Computed values

Task: estimate the LAK on r2SCAN geometries result for an O atom (bonded to 4 Zn; 2.97 Å from the defect) at interstitial H (charge -1; as H on metal; nearest metals Zn at 1.6 Å, Zn at 2.0 Å, Zn at 2.5 Å, Zn at 2.7 Å and Zn at 3.1 Å) in amorphous indium gallium zinc oxide with an atomic ratio of In:Ga:Zn = 1:1:4 (remark: such values missed their lab check; a learned potential made the glass; usually not the lowest form at this charge).
Answer: ¹⁷O QCC (C_Q) -1.55 MHz

Task: estimate the hybrid DFT (HSE06) result for a pair made of a vacancy and substitutional C in elemental silicon (most stable configuration of each charge state) (remark: the spin is unsure).
Answer: relaxation volume in charge state 0 -29.7 Å^3, (dE_f/dε_∥)_min over orientations, (001) biaxial strain, tension positive, q = 0 178 meV/%, upper bound over defect orientations of the formation energy change per unit tensile biaxial strain in the (001) plane, defect charge 0 330 meV/%, lowest slope of formation energy vs. tensile strain among defect orientations, uniaxial stress along [110], charge 0 24 meV/% and maximum ∂E_form/∂ε over orientations, uniaxial tension along [110] with lateral relaxation, charge state 0 284 meV/%

Task: estimate the DFT (r2SCAN) result for N on O's site with added F near the interface of amorphous SiO2 on amorphous InGaZnO4 (model 2) (within non-crystalline InGaZnO4, 1.5 Å from interface no. 1) (remark: one site in one model; one charge is only metastable; the glass itself may hold the carrier; includes a wider rearrangement of the stack; an unsure charge correction; its depth differs with its charge; the same calculation in HSE06 missed its lab check).
Answer: +4/+3 CTL referenced to the VBM of amorphous InGaZnO4 -0.63 eV

Task: estimate the RPBE//rev-vdW-DF2 result for H elimination from cyclo[CH2CH2CH2CH2CH2CH2CH2CH2]* to give cyclo[CH2CH2CH2CH2CH2CH2CH2CH]* + H* on the Si-terminated (011) face of IrSi (b < a < c).
Answer: ETS relative to the gas-phase reactant 1.42 eV

Task: estimate the HISS result for O-site N in amorphous In-Zn mixed oxide ([In]:[Zn] = 5:1) (averaged across sites, EF at the CBM, relative to half the N2 and half the O2 energies) (remark: a learned potential made the glass; not checked against measurements, and a related check on crystals missed; a single hole may be bound too weakly).
Answer: E^f (q = 0) 4.79 eV

Q: What does ωB97M-V//r2SCAN+rVV10 give for SiMe3Cl adsorbed on bare α-Al2O3(0001) (coverage 0.73 per nm², intact) (remark: not checked against measurements; at best metastable, as a reacted form is lower in r2SCAN+rVV10)?
A: The adsorption energy, defined as E(adsorbate/surface) − E(surface) − E(free adsorbate) is -1.15 eV.

Q: What does DFT (r2SCAN) give for Zr5Pb3Te (space group P63/mcm) (r2SCAN structure)?
A: The average Fermi velocity is 3.89 ×10⁵ m/s.

Q: What does r2SCAN ΔSCF on r2SCAN+rVV10 geometries give for a C atom (bonded to O and 2 C; one of 2 alike) of intact adsorbed acetylacetone (enol) on Mo(110), with half a layer of O in threefold hollows (2×1) (coverage 0.89 per nm²) (remark: its lab check passed, but had no case like this; at best metastable, as a reacted form is lower)?
A: The C 1s binding energy (referenced to the Fermi level, calibrated to one measured line) is 285.97 eV.

Q: What does hybrid DFT (HSE06) give for interstitial C in monoclinic ZrO2 (space group P21/c) (charge +1, spin 1/2, about C1 symmetry, nucleus: Zr with 7 O at 2.08 to 2.24 Å and 1 C at 2.39 Å, 2.39 Å from the atom with the most spin) (remark: this charge is never the stable one; the isotropic part is numerically unsure by about 3 MHz; the isotropic part lacks core polarization)?
A: The isotropic ⁹¹Zr HFCC is 25.0 MHz.

Task: estimate the rev-vdW-DF2 result for solid C12H28GeO4 (SMILES CC(C)[O][Ge]([O]C(C)C)([O]C(C)C)[O]C(C)C) (molecular crystal, space group I41/a, Z = 2 in the primitive cell) (remark: this method missed its lab check on differences between like compounds; melting and decomposition are ignored; this functional's sublimation energies depend on the pseudopotentials).
Answer: decadic logarithm of the saturation pressure p_sat in Pa at 0 °C -1.0, decadic logarithm of the saturation pressure p_sat in Pa at 25 °C 0.6, decadic logarithm of the saturation pressure p_sat in Pa at 50 °C 2.0, decadic logarithm of the saturation pressure p_sat in Pa at 100 °C 4.2 and subl. temp. (VP = 1 mmHg) 325 K

Q: What does r2SCAN + T-matrix give for substitutional Sr on the Ga site in gallium(III) nitride (net charge -1 e) (remark: not checked against measurements; the defect's scattering is probably a little low; a weak resonance can come from the cell's size)?
A: The frequency of resonant phonon scattering is 2.7 THz.

Q: What does r2SCAN+rVV10 give for Rh on free-standing pristine 1L h-BN under +6% biaxial strain (tensile) (at the first-order saddle point of the penetration path)?
A: The energy cost of deforming the sheet is 7.52 eV.

Task: estimate the DFT-PBEsol result for interstitial B at the Σ3 (112)[1-10] symmetric tilt grain boundary in fluorite CoSi2 (0.96 solute atoms per nm²) (remark: not checked against measurements).
Answer: segregation energy from the same sort of site in bulk CoSi2 (negative if bound) at the most stable site -1.51 eV

Task: estimate the scalar-relativistic Hartree-Fock result for an isolated neutral K–Zr atom pair (lowest-energy state found, zero impact parameter, as a function of c.m. collision energy) (remark: not checked against measurements).
Answer: minimum approach distance at an energy of 1000 eV 0.558 Å and minimum approach distance at an energy of 3000 eV 0.3822 Å

Q: What does r2SCAN+rVV10 give for tetragonal (P42/nmc) HfO2 (clamped to the polar phase's (101) plane at +3% biaxial strain, in its own lowest orientation) (remark: not checked against measurements; the tetragonal cell is distorted, and is tetragonal only on average)?
A: The mean electronic dielectric constant is 4.68.

Task: estimate the HSE06 (partly with r2SCAN force constants) + T-matrix and Boltzmann transport result for substitutional W on the In site in bixbyite indium sesquioxide (In position of site symmetry C2, defect charge +3, defect density 1E20/cm³, electron-phonon scattering not included) (remark: the same calculation in r2SCAN missed its lab check on dopants that give free carriers; the defect's scattering is probably a little low).
Answer: lattice thermal conductivity at room temperature with defect scattering from force-constant changes only 10.4 W/mK

Task: estimate the DFT-PBEsol result for polar orthorhombic (space group No. 29) ZrO2 co-substituted with Gd (6.25% of cation sites) and Si (3.12% of cation sites) plus compensating O-site vacancies (1.56% of O sites) (unstressed, disorder represented by a single Zr29Gd2SiO63 quasirandom cell) (remark: not checked against measurements).
Answer: a-axis lattice parameter 5.259 Å, lattice parameter b 5.072 Å and cell parameter c 5.096 Å

Task: estimate the r2SCAN ΔSCF on r2SCAN+rVV10 geometries result for a surface Ni atom (bonded to 4 Si, and to Cl of the adsorbate; 0.1 Å above the adsorbate-free surface's top heavy atom; one of 2 alike) beside intact adsorbed MoCl5 on clean NiSi(010) (Pnma setting, b the shortest axis) (0.89 nm⁻² coverage) (remark: its lab check passed, but had no case like this; the thin slab distorts; the surface is metastable, as it has a lower form; partly dissociated, with a bond stretched by over 18%; its calibration, in a metal, may not carry over; at best metastable, as a reacted form is lower).
Answer: Ni 2p3/2 binding energy (referenced to the Fermi level, calibrated to one measured line) 852.85 eV

Q: What does HISS + transition-state theory with a kT/h prefactor give for an unsaturated bond on a Si atom bonded to three O atoms, close to the interface of SiO2 on Si(001) (3.1 Å into the amorphous SiO2 from interface 1, total charge +1, reaction: Si-H + H on an anion → bare Si + H2) (remark: one path at one site in one model; the H2 is bound to the site; the same calculation in HSE06 missed its lab check)?
A: The base-10 logarithm of the zero-point-corrected forward rate in s⁻¹ at 125 °C is -1.0, the base-10 logarithm of the zero-point-corrected forward rate in s⁻¹ at 400 °C is 4.9, the log10 of the ZPE-corrected reverse rate constant in s⁻¹ at 125 °C is 9.5 and the log10 of the ZPE-corrected reverse rate constant in s⁻¹ at 400 °C is 11.1.

Q: What does rev-vdW-DF2 give for MoS2 (3 ML, layer sequence AbA BcB AbA) (notation starts at the bottom, capitals mark anions, charge added by symmetric dual gating, carriers thermalized at 300 K, structure kept fixed) (remark: not checked against measurements)?
A: The fractional carrier population of layer 1 from the bottom at a p-type doping of 3×10¹³ cm⁻² is 0.22, the fractional carrier population of layer 2 from the bottom at a p-type doping of 3×10¹³ cm⁻² is 0.55, the fractional carrier population of layer 3 from the bottom at a p-type doping of 3×10¹³ cm⁻² is 0.22, the fractional carrier population of layer 1 from the bottom at a p-type doping of 1×10¹³ cm⁻² is 0.20, the fractional carrier population of layer 2 from the bottom at a p-type doping of 1×10¹³ cm⁻² is 0.59 and the fractional carrier population of layer 3 from the bottom at a p-type doping of 1×10¹³ cm⁻² is 0.20.

Q: What does DFT (r2SCAN) give for O at an interstitial site in aluminium nitride (charge state -2, C_3v symmetry)?
A: The average distance between the defect O atom and 3 neighboring Al atoms is 1.789 Å and the net integrated spin magnetization is 0 μB.

Q: What does r2SCAN+rVV10 give for the etch step (*O)SiF3 + FNO(g) → *ONO + SiF4(g) (FNO breaking the last Si-O back bond; once the site has reacted with 2 HF) on a-SiO2 (4.1 OH/nm²) (four-coordinate Si site, Si-F = 1.56/1.57/1.57 Å and Si-O = 1.60 Å in the initial state, 1.60 Å bond dissociates, 1.45 nm² periodic cell) (remark: one patch of a glass that a learned potential made; one site of one small amorphous model; the surface is metastable, as it has a lower form)?
A: The ZPE correction to Ea (adsorbed state → TS) is 0.00 eV, the zero-point energy correction to the TS energy with respect to the isolated reactants is 0.02 eV, the vibrational zero-point correction to ΔE_ads of the unreacted molecule is 0.02 eV and the zero-point contribution to ΔE_rxn from separated reactants to separated products is 0.01 eV.

Task: estimate the DFT (r2SCAN) result for Se on O's site in InGaZnO4 (space group P2/m) (with its cations ordered, on the O site with 2 Ga + 2 Zn neighbours at a mean 2.03 Å, net spin 1 μB at charge +1 and 0 μB at charge 0, in a metastable form at charge 0) (remark: one charge is never the lowest (negative U); this method missed its lab check).
Answer: trap level Et − Ev (1+/0) 0.53 eV and trap depth Ec − Et (1+/0) 1.26 eV

Q: What does ωB97X-D3(BJ) give for gaseous NbH3⁻ (quartet, anion of: niobium trihydride)?
A: The Nb partial atomic charge (Hirshfeld) is -0.13 e, the Hirshfeld charge on each H atom is -0.29 e, the Hirshfeld ρs(Nb) is 2.90 and the Hirshfeld spin population on each H atom is 0.04.

Q: What does r2SCAN+rVV10 give for P42/nmc tetragonal ZrO2, Mg on 6.25% of cation sites, compensating O vacancies on 3.12% of O sites (εxx = εyy = -2% referred to the polar phase's (001) plane, this phase's own lowest-energy orientation, one SQS realization, Zr30Mg2O62) (remark: not checked against measurements)?
A: The smallest pseudocubic lattice constant is 4.966 Å, the intermediate axis length of the pseudocubic unit cell is 5.134 Å and the length of the longest pseudocubic cell edge is 5.181 Å.

Q: What does DFT (r2SCAN) give for Ga on In's site with added H near the interface of amorphous Al2O3 on bixbyite In2O3(001) (3.7 Å into the bixbyite In2O3 from interface 1) (remark: one site in one model; not checked against measurements)?
A: The energy gained by binding a free H atom with the Fermi level at the top of the valence band of bixbyite In2O3 is 4.38 eV, the binding energy relative to an isolated H atom with the Fermi level at midgap of bixbyite In2O3 (positive = bound) is 3.54 eV and the binding energy relative to an isolated H atom with the Fermi level at the conduction band minimum of bixbyite In2O3 (positive = bound) is 2.71 eV.

Task: estimate the hybrid DFT (HSE06) result for NiAs-type CuSn (space group P63/mmc) (r2SCAN structure).
Answer: ballistic conductance per unit area across the (0001) plane 0.814 ×10¹⁵ S/m², ballistic conductance per unit area across the (10-10) plane 0.853 ×10¹⁵ S/m², ballistic conductance per unit area across the (11-20) plane 0.855 ×10¹⁵ S/m² and ballistic conductance per unit area across the (10-11) plane 0.826 ×10¹⁵ S/m²

Task: estimate the r2SCAN+rVV10 result for an antiparallel bilayer of GaS with its upper layer shifted 7/12 of the cell's long diagonal from AbbA AccA stacking (sites lettered from the bottom, anions in capitals, AbbA BaaB is at 1/3) (remark: not checked against measurements).
Answer: energy relative to AbbA BaaB stacking 10.23 meV per unit cell and interlayer spacing d (between the facing atomic planes) 3.253 Å

Q: What does ωB97M-V//ωB97X-D3(BJ) give for dissociative electron ionisation of an isolated IrF2Cl molecule into IrFCl⁺, atomic fluorine and 2 outgoing electrons (remark: not checked against measurements)?
A: The 0 K thermochemical threshold energy is 13.54 eV.

Q: What does DFT (LDA) give for (Mg, La) co-substituted perovskite SrTiO3 (1 Mg on Ti sites and 2 La on Sr sites per 8 formula units) (lowest-energy config. found, stress = 0, SG P1, pseudocubic a ≤ b ≤ c) (remark: the same calculation in PBEsol on the r2SCAN+rVV10 structure missed its lab check)?
A: The electronic dielectric constant along a is 5.93, the high-frequency relative permittivity ε∞ in the b direction is 5.89 and the clamped-ion dielectric constant in the c direction is 5.97.

Q: What does RPBE give for Ta(110) with Pd on 1/4 of the lattice sites of the first layer (remark: the added element's arrangement is assumed)?
A: The work function φ is 4.25 eV.

Task: estimate the PBE0-D3(BJ)//ωB97X-D3(BJ) result for the gas-phase dissociation BMeEt → BMe + C2H5 (remark: not checked against measurements).
Answer: dissociation energy at 0 K 3.27 eV